Calculated properties

Compound  Space group  Case  Functional  E_vac − E_CBM [eV]
GaIn2AsSb2(11-20) slab  #156  4.4 Å thin film  HSE06  3.5